monoclinic Pb(SCN)2 in C2/m was studied in r2SCAN+rVV10, where its enthalpy of formation equals 0.1 eV/atom. When Pb(SCN)2 (C2/c) is measured, the formation enthalpy is 27.5 kcal/mol (298 K).
tetragonal CaYAlO4 in I4mm was studied in r2SCAN, for one domain at 0 K, where its abs(d_33) equals 5.0 pC/N.
sulvanite-type Cu3NbS4 in P-43m (temperature: 300, bands: hse06, carriers: electrons, doping: 19) was studied in r2SCAN's bands fitted to HSE06's (with spin-orbit coupling), where its HSE06+SOC band gap of the bands used equals 2.65 eV.
Sc4NCl6 in Pbam was studied in r2SCAN+rVV10, where its ω_p,mid/ω_p,max (principal values) equals 0.17.
Within r2SCAN, YAgSn2 in P4/mmm is found to have an enthalpy of formation of -0.4 eV/atom.
IrTeI in P21/m was studied in r2SCAN+rVV10, where its theoretical smallest valence-to-conduction band separation at the same k-point equals 0.99 eV.
hexagonal KMg(CO3)F in P-6 was studied in r2SCAN, where its static relative permittivity equals 5.
CaPb3Cl4F4 in P4mm was studied in r2SCAN, where its net magnetic moment μ equals 0.0 Bohr magnetons per atom.